Simulation summary

hexagonal La$_2$O$_3$ (P-3m1, no. 164), -2.4% isotropic strain within the (0001) plane by PET-OMat-S (machine-learned potential) → average κ$_L$ at 300 K 4.124 W/(m·K), phonon thermal conductivity perpendicular to the c-axis at 300 K 4.365 W/(m·K), lattice thermal conductivity κ$_L$ along c at 300 K 3.641 W/(m·K), isotropic average of the lattice thermal conductivity tensor at 300 K in the absence of isotopic disorder 4.126 W/(m·K)